At the r²SCAN level, tetragonal Co₈Ti [I4/mmm] shows a mean atomic volume of 11.2 Å3/atom. At the r²SCAN level, orthorhombic Fe₄Sc₃Si₄ [Immm] shows a mean atomic volume of 14.9 Å3/atom. According to r²SCAN, cubic GeHfNi [F-43m] has a mean atomic volume of 16.4 Å3/atom. At the r²SCAN level, orthorhombic BaMg₄Pd [Pmma] shows a mean atomic volume of 26.5 Å3/atom.